a collision-limit estimate on ωB97M-V//PBE0-D3(BJ) run on gas-phase reaction Pt(EtCp)Me3 → PtMe3 + EtCp (remark: not checked against measurements) finished: log10 of the upper-bound first-order rate constant (s⁻¹) in the high-pressure limit at 200 °C = -12.4, log10 of the upper-bound first-order rate constant (s⁻¹) in the high-pressure limit at 300 °C = -6.5, log10 of the upper-bound first-order rate constant (s⁻¹) in the high-pressure limit at 400 °C = -2.4